{"formula": "2,2,6,6-tetramethyl-3,5-heptanedione (enol) adsorbed on amorphous SiO2 with 2.1 OSiMe3 and 2.1 OH per nm²", "case": "coverage 0.69 per nm², reacted: C12H23O2 (with CH3 from the surface, on Si)", "xc": "rev-vdW-DF2//r²SCAN+rVV10", "remark": "not checked against measurements; one small patch, and a learned potential made the glass; the surface is metastable, as it has a lower form; other products may be lower", "reactive chemisorption energy, gas-phase reference (negative = exothermic) [eV]": -0.96}
{"formula": "HfCl4 adsorbed on F-terminated Si(111), with one F on each top Si atom", "case": "coverage 0.87 per nm², reacted: split into HfFCl3 (with F from the surface, on F) and Cl (on Si), 1 Hf-Cl bond opened", "xc": "r²SCAN+rVV10", "remark": "not checked against measurements; an idealized termination; other products may be lower", "reactive chemisorption energy, gas-phase reference (negative = exothermic) [eV]": -0.49}